Computed values

According to r2SCAN, LaIr4Zn (P-6m2) has a width of hyperbolic range of 0.00 eV and a mean interband ε2 from 800 to 2500 nm of 57.
According to r²SCAN+U, NaCrTi2O6 (C2/c) has a volume of 12.3 Å³ per atom.
At the r²SCAN+U level, trigonal Cr2Al4O9 (P-3c1) shows an elastic constant (C11) of 462 GPa, an elastic constant (C12) of 163 GPa, an elastic constant (C13) of 140 GPa, an elastic constant (C33) of 439 GPa, an elastic constant (C44) of 154 GPa and an elastic constant (C14) of 8.9 GPa.
According to HSE06, monoclinic CoZn2TeO6 (C2/c) has a theoretical band gap of 2.31 eV.
According to r2SCAN, orthorhombic bismuth triborate (Pca21) has an elastic constant (C11) of 320 GPa, an elastic constant (C12) of 58.4 GPa, an elastic constant (C13) of 71.5 GPa, an elastic constant (C22) of 315 GPa, an elastic constant (C23) of 47.5 GPa and an elastic constant (C33) of 349 GPa.
At the r2SCAN level, CaYMgZn (F-43m) shows an interband ε2 (3 eV) of 11 and an interband ε2 (5 eV) of 3.2.
According to r2SCAN, hexagonal Ga6Au2LaBa3 (P6/mmm) has an electrons per atom (filled shells, Au 5d) of 9.7, a band centre from the Fermi level (filled shells, Au 5d) of -4.57 eV, an electrons per atom (filled shells, Ga 4s) of 1.2, a band centre from the Fermi level (filled shells, Ga 4s) of -6.15 eV, an electrons per atom (filled shells, Ga 4p) of 2.5 and a band centre from the Fermi level (filled shells, Ga 4p) of -2.07 eV.
At the r²SCAN+U level, ZnCr(BO3)2 (R-3) shows a formation energy of -2.26 eV per atom.